Formula, Case, Functional, Remark, "Nearest-neighbour Ni–Te distance, charge state -2 [angstrom]", Nickel displacement from the lattice site in the -2 charge state [angstrom]
2H-molybdenum ditelluride, substitutional nickel impurity at the molybdenum site (Ni_Mo), DD-RSH-CAM, this charge state isn't settled, 2.57, 0.61